First-principles data

monoclinic O6RhSr2Te (C2/m); r²SCAN; conduction-band density-of-states effective mass: 12 m_0; effective DOS Nc (T = 300 K): 1e+21 per cm³; splitting between the lowest CB and the next like-spin CB: 1.04 eV; mh: 4.1 m_0; mh* (DOS): 3.9 m_0; NV (300 K): 2e+20 per cm³
rhombohedral F15Ga3In14O8Pt2 (R-3); r²SCAN; conduction-band density-of-states effective mass: 1.3 m_0; effective DOS Nc (T = 300 K): 3.7e+19 per cm³; energy difference between the first and second conduction bands: 0.48 eV; mh: 7.3 m_0; mh* (DOS): 13 m_0; NV (300 K): 1.1e+21 per cm³
monoclinic H3NaSSe (C2/m); r2SCAN+rVV10; conduction-band density-of-states effective mass: 0.44 m_0; effective DOS Nc (T = 300 K): 7.3e+18 per cm³; energy difference between the first and second conduction bands: 0.83 eV; mh: 6.5 m_0; mh* (DOS): 15 m_0; NV (300 K): 1.4e+21 per cm³
trigonal Br6CaLaTl (P-31c); r2SCAN+rVV10; conduction-band density-of-states effective mass: 41 m_0; effective DOS Nc (T = 300 K): 6.6e+21 per cm³; energy difference between the first and second conduction bands: 0.00 eV; mh: 0.81 m_0; mh* (DOS): 0.78 m_0; NV (300 K): 1.7e+19 per cm³
monoclinic tritellurium dichloride (P2_1/c); r2SCAN+rVV10; conduction-band density-of-states effective mass: 2.8 m_0; effective DOS Nc (T = 300 K): 1.2e+20 per cm³; energy difference between the first and second conduction bands: 0.05 eV; mh: 1.3 m_0; mh* (DOS): 3.3 m_0; NV (300 K): 1.5e+20 per cm³
TlAgHfS3 (P21/m); r²SCAN; conduction-band density-of-states effective mass: 1.5 m_0; effective DOS Nc (T = 300 K): 4.8e+19 per cm³; energy difference between the first and second conduction bands: 0.25 eV; mh: 1.1 m_0; mh* (DOS): 2.4 m_0; NV (300 K): 9.3e+19 per cm³
monoclinic Ge3Se4Sr (Pm); r2SCAN+rVV10; conduction-band density-of-states effective mass: 0.53 m_0; effective DOS Nc (T = 300 K): 9.7e+18 per cm³; energy difference between the first and second conduction bands: 0.52 eV; mh: 0.56 m_0; mh* (DOS): 0.60 m_0; NV (300 K): 1.2e+19 per cm³
Ag2BeGeO4 (I-4); r²SCAN; conduction-band density-of-states effective mass: 0.33 m_0; effective DOS Nc (T = 300 K): 4.8e+18 per cm³; energy difference between the first and second conduction bands: 4.97 eV; mh: 3.5 m_0; mh* (DOS): 14 m_0; NV (300 K): 1.3e+21 per cm³
CuV2O6 (P-1); r²SCAN; conduction-band density-of-states effective mass: 6.3 m_0; effective DOS Nc (T = 300 K): 4e+20 per cm³; splitting between the lowest CB and the next like-spin CB: 0.90 eV; energy separation to the opposite-spin conduction band minimum: 0.94 eV; mh: 5.1 m_0; mh* (DOS): 6.2 m_0
monoclinic Bi2Rb3SbTe6 (C2/m); r2SCAN+rVV10; conduction-band density-of-states effective mass: 0.26 m_0; effective DOS Nc (T = 300 K): 3.3e+18 per cm³; energy difference between the first and second conduction bands: 0.77 eV; mh: 1.6 m_0; mh* (DOS): 8.2 m_0; NV (300 K): 5.9e+20 per cm³
tetragonal Cl2Cs2K2O (I4/mmm); r2SCAN+rVV10; conduction-band density-of-states effective mass: 0.45 m_0; effective DOS Nc (T = 300 K): 7.7e+18 per cm³; energy difference between the first and second conduction bands: 0.56 eV; mh: 1.9 m_0; mh* (DOS): 6.0 m_0; NV (300 K): 3.7e+20 per cm³
tetragonal CrF3Tl (P4/mbm); r2SCAN+U; conduction-band density-of-states effective mass: 1.2 m_0; effective DOS Nc (T = 300 K): 3.2e+19 per cm³; splitting between the lowest CB and the next like-spin CB: 0.00 eV; mh: 4.4 m_0; mh* (DOS): 7.4 m_0; NV (300 K): 5.1e+20 per cm³
monoclinic ErK2SbTe4 (P2/m); r2SCAN+rVV10; conduction-band density-of-states effective mass: 0.32 m_0; effective DOS Nc (T = 300 K): 4.5e+18 per cm³; energy difference between the first and second conduction bands: 0.65 eV; mh: 0.92 m_0; mh* (DOS): 2.9 m_0; NV (300 K): 1.2e+20 per cm³
rhombohedral Cl6LiNa2Tl (R3); r2SCAN+rVV10; conduction-band density-of-states effective mass: 1.4 m_0; effective DOS Nc (T = 300 K): 4.1e+19 per cm³; energy difference between the first and second conduction bands: 4.11 eV; mh: 5.3 m_0; mh* (DOS): 16 m_0; NV (300 K): 1.6e+21 per cm³
monoclinic Cs2Se4Ti (C2/m); r2SCAN+rVV10; conduction-band density-of-states effective mass: 7.9 m_0; effective DOS Nc (T = 300 K): 5.5e+20 per cm³; energy difference between the first and second conduction bands: 0.00 eV; mh: 2.4 m_0; mh* (DOS): 3.9 m_0; NV (300 K): 1.9e+20 per cm³
orthorhombic H4HgO6Te (Pna2_1); r2SCAN+rVV10; conduction-band density-of-states effective mass: 0.49 m_0; effective DOS Nc (T = 300 K): 8.5e+18 per cm³; energy difference between the first and second conduction bands: 1.08 eV; mh: 5.4 m_0; mh* (DOS): 6.9 m_0; NV (300 K): 4.5e+20 per cm³
monoclinic CoLi3MnNiO6 (C2); r2SCAN+U; conduction-band density-of-states effective mass: 7.6 m_0; effective DOS Nc (T = 300 K): 5.3e+20 per cm³; splitting between the lowest CB and the next like-spin CB: 0.08 eV; mh: 3.9 m_0; mh* (DOS): 4.7 m_0; NV (300 K): 2.5e+20 per cm³
monoclinic Ba2S4Ti (P2_1/c); r2SCAN+rVV10; conduction-band density-of-states effective mass: 3.0 m_0; effective DOS Nc (T = 300 K): 1.3e+20 per cm³; energy difference between the first and second conduction bands: 0.00 eV; mh: 3.0 m_0; mh* (DOS): 7.5 m_0; NV (300 K): 5.2e+20 per cm³
C5H18CeClO10 (P-1); r2SCAN+rVV10; conduction-band density-of-states effective mass: 26 m_0; effective DOS Nc (T = 300 K): 3.4e+21 per cm³; splitting between the lowest CB and the next like-spin CB: 0.01 eV; energy separation to the opposite-spin conduction band minimum: 0.78 eV; mh* (DOS): 22 m_0; NV (300 K): 2.6e+21 per cm³
trigonal AsO6TeTl (P312); r²SCAN; conduction-band density-of-states effective mass: 0.39 m_0; effective DOS Nc (T = 300 K): 6.2e+18 per cm³; energy difference between the first and second conduction bands: 2.43 eV; mh: 0.84 m_0; mh* (DOS): 1.5 m_0; NV (300 K): 4.5e+19 per cm³
monoclinic EuF8Sb (P2_1/m); r²SCAN; conduction-band density-of-states effective mass: 18 m_0; effective DOS Nc (T = 300 K): 1.8e+21 per cm³; splitting between the lowest CB and the next like-spin CB: 0.00 eV; energy separation to the opposite-spin conduction band minimum: 3.28 eV; mh* (DOS): 27 m_0; NV (300 K): 3.6e+21 per cm³
rhombohedral AuS2Y (R-3m); r2SCAN+rVV10; conduction-band density-of-states effective mass: 2.0 m_0; effective DOS Nc (T = 300 K): 7.3e+19 per cm³; energy difference between the first and second conduction bands: 1.78 eV; mh: 0.58 m_0; mh* (DOS): 0.95 m_0; NV (300 K): 2.3e+19 per cm³
α-lithium aluminum oxide (R-3m); r²SCAN; conduction-band density-of-states effective mass: 0.54 m_0; effective DOS Nc (T = 300 K): 9.9e+18 per cm³; energy difference between the first and second conduction bands: 1.87 eV; mh: 1.9 m_0; mh* (DOS): 7.7 m_0; NV (300 K): 5.3e+20 per cm³
monoclinic Bi2MnO6Ti (Pm); r2SCAN+U; conduction-band density-of-states effective mass: 0.44 m_0; effective DOS Nc (T = 300 K): 7.4e+18 per cm³; splitting between the lowest CB and the next like-spin CB: 0.83 eV; mh: 9.0 m_0; mh* (DOS): 9.1 m_0; NV (300 K): 6.9e+20 per cm³